First-principles data

* MgNiRh₄In₂ intermetallic (P4/mmm, #123): DFT (r2SCAN) Ni quadrupolar coupling constant C_Q (absolute value) 8.09 MHz, highest Ni NQR frequency 4.04 MHz, main component V_zz of the EFG tensor at Rh 1.24 ×10²¹ V/m², EFG asymmetry parameter η at the Rh site 0.60